Computed values

[r²SCAN+SOC] Ba2Sb2O2Se3 (C2/m), electrons (remark: The undoped crystal's own electrons and holes change the coefficient by 10 μV/K or more up to 10¹⁸ per cm³ at 900 K, and the second set's often at heavier doping and lower temperature too. Those values hang on the gap, and on giving electrons and holes the same relaxation time. r2SCAN usually makes a gap too narrow. HSE06 gives these bands a gap of 1.39 eV): thermopower S with 1e+18 carriers/cm³ at 600 K = -620 uV/K, thermopower S with 1e+19 carriers/cm³ at 600 K = -422 uV/K, thermopower S with 1e+20 carriers/cm³ at 600 K = -222 uV/K, thermopower S with 1e+21 carriers/cm³ at 600 K = -29 uV/K
[r²SCAN+SOC] C16H14K2N6O5 (C2), holes (remark: The holes are so heavy that they may hop rather than move in bands, which the calculation assumes): thermopower S with 1e+18 carriers/cm³ at 600 K = 771 uV/K, thermopower S with 1e+19 carriers/cm³ at 600 K = 573 uV/K, thermopower S with 1e+20 carriers/cm³ at 600 K = 374 uV/K, thermopower S with 1e+21 carriers/cm³ at 600 K = 171 uV/K
[r²SCAN+SOC] bismuth niobate (C2/c, #15), electrons in the conduction band: thermopower S with 1e+18 carriers/cm³ at 600 K = -742 uV/K, thermopower S with 1e+19 carriers/cm³ at 600 K = -544 uV/K, thermopower S with 1e+20 carriers/cm³ at 600 K = -348 uV/K, thermopower S with 1e+21 carriers/cm³ at 600 K = -165 uV/K
[HSE06+SOC] Cd2Sn2Sb3P (C2, #5), electrons in the conduction band: thermopower S with 1e+18 carriers/cm³ at 600 K = -175 uV/K, thermopower S with 1e+19 carriers/cm³ at 600 K = -84 uV/K
[r²SCAN+SOC] BaBi2O6 (Fddd), holes: thermopower S with 1e+18 carriers/cm³ at 600 K = 749 uV/K, thermopower S with 1e+19 carriers/cm³ at 600 K = 551 uV/K, thermopower S with 1e+20 carriers/cm³ at 600 K = 355 uV/K, thermopower S with 1e+21 carriers/cm³ at 600 K = 179 uV/K
[HSE06+SOC] β-indium(III) sulfide, valence-band holes: thermopower S with 1e+18 carriers/cm³ at 600 K = 674 uV/K, thermopower S with 1e+19 carriers/cm³ at 600 K = 476 uV/K, thermopower S with 1e+20 carriers/cm³ at 600 K = 277 uV/K, thermopower S with 1e+21 carriers/cm³ at 600 K = 85 uV/K
[r²SCAN+SOC] α-tin (Fd-3m, #227), electrons in the conduction band (remark: The undoped crystal's own electrons and holes change the coefficient by 10 μV/K or more up to 10¹⁹ per cm³ at 300 K, up to 10²⁰ at 600 K and up to 10²⁰ at 900 K, and the second set's often at heavier doping and lower temperature too. Those values hang on the overlap, and on giving electrons and holes the same relaxation time. r2SCAN can close a real gap. HSE06 gives these bands no gap): thermopower S with 1e+18 carriers/cm³ at 600 K = -88 uV/K, thermopower S with 1e+19 carriers/cm³ at 600 K = -94 uV/K, thermopower S with 1e+20 carriers/cm³ at 600 K = -104 uV/K, thermopower S with 1e+21 carriers/cm³ at 600 K = -40 uV/K
[HSE06+SOC] wurtsalt ZnZrN2 (P3m1, #156), electrons in the conduction band: thermopower S with 1e+18 carriers/cm³ at 600 K = -806 uV/K, thermopower S with 1e+19 carriers/cm³ at 600 K = -608 uV/K, thermopower S with 1e+20 carriers/cm³ at 600 K = -409 uV/K, thermopower S with 1e+21 carriers/cm³ at 600 K = -211 uV/K
[r²SCAN+SOC] PdGeS3 (C2/m, #12), electrons in the conduction band: thermopower S with 1e+18 carriers/cm³ at 600 K = -616 uV/K, thermopower S with 1e+19 carriers/cm³ at 600 K = -419 uV/K, thermopower S with 1e+20 carriers/cm³ at 600 K = -233 uV/K, thermopower S with 1e+21 carriers/cm³ at 600 K = -103 uV/K
[r²SCAN+SOC] AuAlS2 (R-3m, #166), electrons in the conduction band: thermopower S with 1e+18 carriers/cm³ at 600 K = -546 uV/K, thermopower S with 1e+19 carriers/cm³ at 600 K = -349 uV/K, thermopower S with 1e+20 carriers/cm³ at 600 K = -164 uV/K, thermopower S with 1e+21 carriers/cm³ at 600 K = -48 uV/K
[HSE06+SOC] Sr3Ti2O5F4 (I4/mmm, #139), valence-band holes: thermopower S with 1e+18 carriers/cm³ at 600 K = 669 uV/K, thermopower S with 1e+19 carriers/cm³ at 600 K = 471 uV/K, thermopower S with 1e+20 carriers/cm³ at 600 K = 274 uV/K, thermopower S with 1e+21 carriers/cm³ at 600 K = 92 uV/K
[HSE06+SOC] Na5Zr2F13 (C2/m), electrons (remark: The electrons are so heavy that they may hop rather than move in bands, which the calculation assumes): thermopower S with 1e+18 carriers/cm³ at 600 K = -773 uV/K, thermopower S with 1e+19 carriers/cm³ at 600 K = -574 uV/K, thermopower S with 1e+20 carriers/cm³ at 600 K = -376 uV/K, thermopower S with 1e+21 carriers/cm³ at 600 K = -177 uV/K
[HSE06+SOC] In2SnTe4 (I-4, #82), valence-band holes: thermopower S with 1e+18 carriers/cm³ at 600 K = 642 uV/K, thermopower S with 1e+19 carriers/cm³ at 600 K = 465 uV/K, thermopower S with 1e+20 carriers/cm³ at 600 K = 271 uV/K, thermopower S with 1e+21 carriers/cm³ at 600 K = 99 uV/K
[HSE06+SOC] Al2SiS (I-42d, #122), electrons in the conduction band: thermopower S with 1e+18 carriers/cm³ at 600 K = -526 uV/K, thermopower S with 1e+19 carriers/cm³ at 600 K = -331 uV/K, thermopower S with 1e+20 carriers/cm³ at 600 K = -158 uV/K, thermopower S with 1e+21 carriers/cm³ at 600 K = -54 uV/K
[r²SCAN+SOC] Mg2Rh5GaB2 (P4/mbm, #127), valence-band holes (remark: The undoped crystal's own electrons and holes change the coefficient by 10 μV/K or more up to 10²¹ per cm³ at 300 K, up to 10²¹ at 600 K and up to 10²¹ at 900 K, and the second set's often at heavier doping and lower temperature too. Those values hang on the overlap, and on giving electrons and holes the same relaxation time. r2SCAN can close a real gap): thermopower S with 1e+18 carriers/cm³ at 600 K = 19 uV/K, thermopower S with 1e+19 carriers/cm³ at 600 K = 19 uV/K, thermopower S with 1e+20 carriers/cm³ at 600 K = 19 uV/K, thermopower S with 1e+21 carriers/cm³ at 600 K = 16 uV/K
[r²SCAN+SOC] Cd4Te3S (Pmm2, #25), valence-band holes (remark: The undoped crystal's own electrons and holes change the coefficient by 10 μV/K or more up to 10¹⁸ per cm³ at 900 K, and the second set's often at heavier doping and lower temperature too. Those values hang on the gap, and on giving electrons and holes the same relaxation time. r2SCAN usually makes a gap too narrow. HSE06 gives these bands a gap of 1.15 eV): thermopower S with 1e+18 carriers/cm³ at 600 K = 554 uV/K, thermopower S with 1e+19 carriers/cm³ at 600 K = 360 uV/K, thermopower S with 1e+20 carriers/cm³ at 600 K = 183 uV/K, thermopower S with 1e+21 carriers/cm³ at 600 K = 54 uV/K